Formula  Symmetry  Case  expt.  Functional  Remark  Work function φ [eV]
Al4RhIr2Ti  R-3m  (11-20) surface plane, slab thickness = 10.7 Å  -  PBEsol  not the ground state  4.6
PtSi  I4/mcm  (110) surface plane, slab thickness = 11.6 Å  PtSi (Pnma): work function = 5.4 eV (approximate mid-value of reported values)  r2SCAN+SOC  -  4.3
Hf2RuAu6  C2/m  (001) surface, 12.4 Å film  -  r²SCAN  -  4.6
AgCu9  Pmmm  (110) surface, 8.3 Å film  -  r2SCAN+rVV10  -  4.8
Ga3Mg  Pm-3m  (111) surface plane, slab thickness = 9.5 Å  -  BEEF-vdW  -  4.0
CuAuLa2  -  slab model of the (110) surface, thickness: approx. 8 Å, indexing: ordered cell, substitution: Pt for outermost Au  -  PBEsol  -  3.0
AuTi6As2  P-62m  (10-10) surface plane, slab thickness = 18.2 Å  -  r2SCAN+D3(BJ)-ATM+SOC  -  4.0
Pt2Sc3  P-3m1  (10-10) surface plane, slab thickness = 3.9 Å  -  LDA  -  3.7
Al2CuRu3  P-3m1  (10-10) surface plane, slab thickness = 10.9 Å  -  r²SCAN  -  4.7
V7Ru5  Cmmm  (010) surface, 12.6 Å film  -  LDA  -  4.9
NaCl-type PuTe  -  (110) surface plane, slab thickness = 6.5 Å  -  LDA  -  3.2
GaCo8  I4/mmm  (001) surface plane, slab thickness = 7.0 Å  -  PBEsol  -  4.7
SnAg3Mg4  R-3m  (11-20) surface plane, slab thickness = 9.5 Å  -  PBEsol  -  4.0
MnAgSe2  P-3m1  (11-20) surface plane, slab thickness = 7.5 Å  -  HSE06  -  5.5
Zn8Ir  I4/mmm  (100) surface plane, slab thickness = 12.2 Å  -  r²SCAN  -  4.0
EuPdP  P63/mmc  (11-20) surface, 8.2 Å film  -  PBEsol  -  3.9
AlVO3  P2_1/m  (001) surface plane, slab thickness = 14.0 Å  -  PBEsol  not the ground state  5.6
Ir4Rh4Ni  I4/mmm  (110) surface, 11.3 Å film  -  r²SCAN  -  5.2
AuRhLa3  Cmcm  (100) surface plane, slab thickness = 8.2 Å  -  PBEsol  -  2.9
Pt5Cu2Ga  Pbam  (100) surface, 13.4 Å film  -  BEEF-vdW  -  5.1
Ga2CoTi  Cmcm  (001) surface plane, slab thickness = 12.3 Å  -  LDA  -  4.6
WB  -  slab model of the (100) surface, approx. thickness 10 Å, Mo instead of the outermost W  -  SG4  -  4.4
AlZn3Ag3  P6_3/m  (0001) surface plane, slab thickness = 11.1 Å  -  r²SCAN  doubtful  4.6
Al2GaV5  -  slab model of the (100) surface, ~9 Å slab cut parallel to the {110} planes of the tetragonal parent structure  -  PBEsol  -  4.5